Calculated properties

crystal, space group, system, theory, result
ordered In0.6Al0.4P0.8Sb0.2, "Imm2, orthorhombic", -, HISS+SOC, volume 24.7 Å³/atom
IrCu3, Pmmm, -, AM05, energy of formation 0.14 eV/atom
C1 Ge3 Si2, "I-4m2, tetragonal", at 5 GPa, DFT (LDA), density of states within about 0.2 eV of the Fermi level 0.052 states/eV per atom
Fe1 Mn1 Se2, "P-4m2, tetragonal", -, vdW-DF-cx, net moment 0.75 μB/atom
Au3 P1 Se4, "Pmn2_1, orthorhombic", -, PET-MAD-S 1.6 (machine-learned potential), volume 24.4 Å³/atom
Al1 Pt4 Ti1, "Cmmm, orthorhombic", +3% biaxial strain in the (001) plane, DFT-HSE06, computed band gap 0.00 eV
ordered YScSe1.5S0.5, "Pm, monoclinic", -2% biaxial strain in the (001) plane, PET-OMat-S (machine-learned potential), lowest optical phonon at the zone centre (negative if imaginary) 96.77 cm⁻¹
Br2 F1 Nb1 O1, "C2, monoclinic", -, SevenNet-l3i5+D3(BJ) (machine-learned potential), lowest optical phonon at the zone centre (negative if imaginary) 43.37 cm⁻¹
Be1 Mg2 N2, "I4/mmm, tetragonal", -, DFT-HSE06, computed band gap 2.05 eV
Cd1 Na1 Rb1 Te2, "I-4m2, tetragonal", -, DFT-r2SCAN, hole mass (harmonic mean over directions) 0.491 m_e
Cu2 Mg1 Pd3, "P-3m1, trigonal", on the lattice of Pd3AgCu2, DFT-PBEsol, phonon-limited resistivity at 300 K 3.5 μΩ cm
Nb10 Ni1 Re1, "I4/mmm, tetragonal", -, WC, computed band gap 0.00 eV